{"compound": "clean (0001) facet of Ru", "system": "reaction C6H9* + H2O → hexyne + OH* at a full inhibitor layer of 3-hexyne (bound by hexyne → C6H9* + ½ H2; 3.2 per nm²), 1.57 nm² supercell", "method": "rev-vdW-DF2//r2SCAN+rVV10", "remark": "r2SCAN+rVV10 missed its lab check on layers' densities and losses", "reaction energy from the separated reactants to the adsorbed products [eV]": -0.41, "overall reaction energy, separated reactants to separated products [eV]": 2.01, "overall energy change from isolated reactants to isolated products (with annealing of the surface) [eV]": 1.73, "energy cost of desorbing the volatile by-product [eV]": 2.42}
{"compound": "the reaction Ta(HBr)NBr2* → TaNBr2* + HBr* on N-terminated ε-TaN(10-11)", "method": "RPBE//rev-vdW-DF2", "remark": "this method puts whole depositions too far uphill", "ΔE of reaction with adsorbates at infinite separation [eV]": -0.67}
{"compound": "methylated amorphous SiO2 (a model of SiOCH), with 2.8 Si-CH3 and 1.4 OH per nm²", "system": "reaction Hhfac → hfac* + H* (by O-H scission, opening one of the surface's Si-O bonds; Hhfac = hexafluoroacetylacetone (enol)), 1.45 nm² cell", "method": "HSE06-D3(BJ)//r2SCAN+rVV10", "remark": "not checked against measurements; one patch of a glass that a learned potential made; the slab may have a lower form", "reaction energy from the separated reactants to the adsorbed products [eV]": 0.33}
{"compound": "reaction Ni(Cp)* + H* → Ni* + CpH* on Al/Ni-terminated NiAl(110)", "method": "RPBE//rev-vdW-DF2", "remark": "this method puts whole depositions too far uphill", "ΔE of reaction with adsorbates at infinite separation [eV]": 1.89}
{"compound": "surface reaction CH3C(NH)NH2_ads → CH3C(N)NH2_ads + H_ads on CoAl(110), Al/Co termination", "method": "optB88-vdW//rev-vdW-DF2", "remark": "not checked against measurements", "ΔE of reaction with adsorbates at infinite separation [eV]": -0.89}
{"compound": "clean (111) facet of Cu", "system": "reaction Ru(EtCp)2 → C14H17Ru* + H* (by C-H scission; Ru(EtCp)2 = bis(ethylcyclopentadienyl)ruthenium), 0.88 nm² supercell", "method": "RPBE//r2SCAN+rVV10", "remark": "not checked against measurements", "reaction energy from the separated reactants to the adsorbed products [eV]": 1.76}
{"compound": "hydroxylated α-Al2O3(0001), with 15.3 bridging OH per nm²", "system": "reaction O-H* + Ta(NMe2)5 → O-Ta(NMe2)4* + HNMe2 (first ligand exchange), 1.37 nm² cell", "method": "ωB97M-V//r2SCAN+rVV10", "remark": "not checked against measurements; other bonds change too", "reaction energy ΔE, separated reactants → separated products [eV]": -0.28}
{"compound": "reaction Rh(EtCp)(cod)* + O* → Rh(cyclo[CCH2CH2CHCHCH2CH2CH])(EtCp)* + OH* on Rh(211)", "system": "cod: 1,5-cyclooctadiene", "method": "optB88-vdW//rev-vdW-DF2", "remark": "this method puts whole depositions too far uphill", "ΔE of reaction with adsorbates at infinite separation [eV]": -0.54}
{"compound": "amorphous Si3N4 surface with 4.3 NH2 nm⁻² and 4.3 NH nm⁻²", "system": "reaction Mo(CO)6 → Mo(CO)5* + CO at a full inhibitor layer of butanoic acid (bound by nPrCOOH + NH2* → C4H7O2* + NH3; 4.3 per nm²), less one molecule per cell,, 1.16 nm² supercell", "method": "ωB97M-V//r2SCAN+rVV10", "remark": "not checked against measurements; its edge-sharing tetrahedra may be unusually reactive; one patch of a glass that a learned potential made; the separated products may be too high; the slab has a lower form", "overall reaction energy, separated reactants to separated products [eV]": 0.74}
{"compound": "the reaction Mo((CH3)3CNH)(NH2)* + H* → Mo(NH2)* + (CH3)3CNH2* on Mo/N-terminated β-Mo2N(001)", "method": "optB88-vdW//rev-vdW-DF2", "remark": "this method puts whole depositions too far uphill; the program warned about an electronic state", "ΔE of reaction with adsorbates at infinite separation [eV]": 1.11}
{"compound": "the reaction AlH(CH3)Br* → Al(CH3)Br* + H* on Al-terminated γ-TiAl(110)", "method": "optB88-vdW//rev-vdW-DF2", "remark": "this method puts whole depositions too far uphill", "ΔE of reaction with adsorbates at infinite separation [eV]": -0.45}
{"compound": "Re(0001) with 8.6 F/nm² on the terrace", "system": "etch step *ReO3 + *F → ReO3F(g) (the Re is an adatom, and takes F from the terrace), 1.05 nm² surface cell", "method": "rev-vdW-DF2//r2SCAN+rVV10", "remark": "not checked against measurements", "ΔEr to the lowest-energy adsorbed product found [eV]": 0.16}